Calculated properties

compound, symmetry, system, functional, remark, largest local spin magnetic moment μ_spin [Bohr magnetons]
MnZn2O3, Cc, -, r²SCAN, -, 4.115
Ba2RuO2Se2, C2/m, "(010) surface, 8.0 Å film", HSE12s, -, 1.452
F8 Ni2 Pt1, -, "slab model of the (001) surface, about 8 Å thick (on the ordered crystal's own axes), with Br for the outermost F", EV93, -, 1.712
As1 Fe1 H1 Li1 O5, "P-1, #2", -, GGA-PBEsol, not the ground state, 3.979
SrRhCoO6, P312, -, HSE, -, 1.141
Hf1 Mo1 Se8 Sn2, "C2/m, #12", "free-standing 2D crystal, 1 layer", HSE12s, not the ground state, 1.619
K1 S2 Sm1(11-20) surface, "R-3m, #166", 4.1 Å film, r²SCAN, -, 5.004
ordered Ga0.5Al0.5P0.875As0.125, "R3m, #160", "neutral v_Ga (site 3 of 4), 48-atom cell", r²SCAN, -, 0.365
ordered In0.5Ga0.5P, "P3m1, #156", "neutral v_In, 36-atom cell", PBE0, -, 0.131
Ag1 F6 V1, "P42/mcm, #132", "neutral vanadium-on-silver antisite defect, 32-atom cell", r²SCAN, "doubtful: differences from other cells or methods may come from unequal k-meshes, smearings or other settings", 1.565
Cr3 Mn3 O8, "C2/m, #12", -, GGA-PBEsol, "not the ground state; doubtful: the moment doesn't fit the electron count, so bands are partly filled on this k-mesh", 3.983
Ni4 O8 Zn1, "R-3m, #166", -, HSE12, not the ground state, 1.760